crystal, symmetry, theory, remark, energy relative to the composition-weighted average of Sr2AlNbO6 and Sr2AlTaO6 in their P4/mmm forms [meV atom⁻¹]
Sr4Al2TaNbO12, I4/mmm, r²SCAN+rVV10, doubtful: it includes the strain energy of another functional's geometry, 0.111